CdI2-type HfS2, interstitial Fe atom (Fe_i); r²SCAN+rVV10; distance between Fe and its nearest neighbor S in the +3 charge state: 2.47 Å; distance between Fe and its nearest neighbor S in the +2 charge state: 2.51 Å; distance between Fe and its nearest neighbor S in the +1 charge state: 2.52 Å; distance between Fe and its nearest neighbor S in the 0 charge state: 2.24 Å
amorphous In-Ga-O with In:Ga = 1:1, Ga atom (neighbours O at 1.81, 1.84, 1.88 and 1.89 Å; nearest metal Ga at 3.18 Å; 2.4 Å from the defect) at interstitial H (charge +1; as a hydroxyl; nearest metals Ga at 2.4 Å, Ga at 2.7 Å, In at 2.8 Å, In at 2.8 Å and In at 2.8 Å); LAK ΔSCF on r²SCAN geometries (remark: not checked against measurements; a learned potential made the glass; without the cell's charged background, about 0.2 eV higher per unit of positive charge); Ga 2p chemical shift in binding energy, referenced to the average of all Ga sites in the defect-free film: 0.47 eV
clean monoclinic HfO2(001) slab, C atom (bonded to O and Co, and to O of the surface; one of 2 alike) of intact adsorbed CoCp(CO)2, coverage 0.95 × 10¹⁴ cm⁻²; r²SCAN+rVV10 (remark: the surface is metastable, as it has a lower form; a bond of the surface opens); d_C-O: 1.28 Å; d_C-Co: 1.85 Å; d(C–O_surf): 1.34 Å; z − z(top heavy atom of the adsorbate-free surface): 0.5 Å
wet-etch step in which F⁻ breaks the Si-N bond of SiF2-NH in ring SiF2NH(SiH2NH), a cluster representing silicon nitride, in water, 3 additional explicit water molecules, 1 M etchant, associative mechanism; DLPNO-CCSD(T)/CBS//B3LYP-D4 plus ωB97M-V/SMD solvation (remark: this method missed its lab check; no saddle was found, so a constrained structure stands in for it); ΔG(TS3, Si–N cleavage) vs. separated reactants at 25 °C: 3.0 kJ mol⁻¹
non-crystalline In–Ga–Zn oxide with [In]:[Ga]:[Zn] = 1:2:1, Zn atom (bonded to 4 O; 2.57 Å from the defect) at an O vacancy holding two H (charge +2; as one H on metal and a hydroxyl; the missing O was bonded to 2 Ga and 1 Zn; nearest metals Ga at 1.6 Å, Zn at 2.7 Å, Ga at 2.8 Å, Ga at 2.8 Å and Ga at 3.1 Å); HSE06 on r²SCAN geometries (remark: such values missed their lab check; a learned potential made the glass); zinc-67 quadrupolar coupling C_Q: -23.1 MHz
a-SiO2/a-InGaZnO4 stack, O atom (bonded to 1 Zn at 1.96 Å and 2 In at 2.09 to 2.11 Å; 1.5 Å from the defect's centre; 2.3 Å into the amorphous InGaZnO4 from the interface) at a Ga vacancy with added H (charge -2; 3.0 Å into the amorphous InGaZnO4 from the interface) in a stack; HSE06 ΔSCF (remark: atoms' shifts narrowly missed their lab check; one small model of the interface; includes a wider rearrangement of the stack); defect-induced shift in the O 1s binding energy of the same atom: -0.39 eV
cubic Y2O3 [Ia-3], Al on Y's site next to Si on Y's site, charge +1, C1 symmetry, local vibrational mode: the 5th highest of 5, mostly of atoms other than the defect's Si and Al; r2SCAN (remark: may lie within the host's longitudinal optical band); normalized kinetic energy distribution (KED) weight in the mode for a neighboring O atom 1.85 Å away from the defect's Al: 0.35; normalized kinetic energy distribution (KED) weight in the mode for a neighboring O atom 1.84 Å away from the defect's Al: 0.33; normalized kinetic energy distribution (KED) weight in the mode for a neighboring O atom 2.06 Å away from the defect's Al: 0.07; fraction of the mode's kinetic energy localized on the defect's Al atom: 0.07; KE(O)/KE(mode) for O at 1.98 Å from defect Al (higher ratio of 2 such atoms): 0.03; proportion of the vibrational mode's kinetic energy carried by an O neighbour 1.98 Å away from the Al of the defect (lesser share of 2 such neighbours): 0.02
the reaction NH* → H* + N* on Si-terminated HfSi(210) (axes b < c < a); rev-vdW-DF2 (remark: not checked against measurements); reaction energy with each species adsorbed separately: 0.38 eV
platinum interstitial in amorphous Al2O3, averaged over the lowest-energy site in each cell; DD-PBE0 on r²SCAN geometries (remark: not checked against measurements; a learned potential made the glass); (+3/+2) CTL above the VBM: 1.49 eV; (+2/0) CTL above the VBM: 3.57 eV; (0/-1) CTL above the VBM: 5.82 eV
hexagonal GeO2, Be_i diffusion, path: the lowest for long-range travel along one line, charge +2; r2SCAN (remark: not checked against measurements); activation energy for migration under hydrostatic strain, volume change -1.5%: 0.496 eV; activation energy for migration under hydrostatic strain, volume change +1.5%: 0.485 eV; Em at -2% biaxial (001) in-plane strain: 0.508 eV; Em at +2% biaxial (001) in-plane strain: 0.473 eV; minimum hopping barrier among orientations at ε = -1% under uniaxial stress σ ∥ [100]: 0.518 eV; minimum hopping barrier among orientations at ε = +1% under uniaxial stress σ ∥ [100]: 0.498 eV
loss of one H atom from adsorbed NH3 to the Ir(111) surface, leaving NH2* and H*, at a CH2CHCH2 precoverage of 2.9 per nm², supercell area of 1.03 nm²; RPBE//rev-vdW-DF2 (remark: the reactant is unbound in this method, so this means little); activation energy (Ea) relative to the adsorbed reactant state: 1.06 eV
the aqueous cleavage of the Si-O bond of Si(OH)-O at a corner of the cube Si8O12, whose other corners bear H (a cluster model of SiO2) by HF2⁻, 3 further explicit waters, etchant at 1 mol/L, associative path; ωB97M-V/SMD//B3LYP-D4 (remark: this method missed its lab check); Gibbs free energy of association of the separated reactants into the reactant complex at 25 °C: 16.9 kJ mol⁻¹; free energy of the Si–F bond-forming transition state TS1 relative to the isolated reactants at 25 °C: 51.9 kJ mol⁻¹; free energy of the adduct intermediate relative to the isolated reactants at 25 °C: 35.0 kJ mol⁻¹; product-complex free energy at 25 °C, referenced to the free reactants: 8.6 kJ mol⁻¹